Simulation summary

O at the coincidence interface between Ru(0001) and β-Si3N4(0001) (most energetically favourable site, 1 impurity atom per 1.58 nm², cell matching 25:3, misorientation 30°, strain on Si3N4 2.6%/2.6%) was studied in DFT-r2SCAN (remark: an idealized interface, with no sites tried inside the Si3N4), where its m_Hirshfeld of the O solute equals 0.00 μB.